Al(CH3)3* → Al(CH3)2* + CH3* step on acac-precovered Ru(0001) (2.5 acac nm⁻²), 1.59 nm² cell, acac: acetylacetonate by harmonic transition-state theory on r²SCAN+rVV10//rev-vdW-DF2 (remark: the same calculation in rev-vdW-DF2 missed its lab check on clean surfaces' barriers; the barrier may be too low, as DFT didn't follow the whole path; any barrier to entering the layer is left out; the saddle is mainly another motion than the bond's breaking; may be too fast, as any rise to the separated fragments isn't counted) → log10 of the reactive sticking coefficient at 300 °C, neglecting site blocking by the layer 0.0